With DFT (PBEsol), we obtain for WReO6 in P4/mmm (-0.75% biaxial strain in the (001) plane) a D(E) averaged from about 0.2 eV below to about 0.2 eV above EF of 0.164 states/eV per atom.

With PW91, we obtain for a freestanding sheet of SnCrTe3 (on the lattice of GeCrTe3) a D(E) averaged from about 0.2 eV below to about 0.2 eV above EF of 0.171 states/eV per atom, a spin polarization P close to the Fermi level of -40.32 % and a largest atomic spin magnetic moment of 3.406 Bohr magnetons.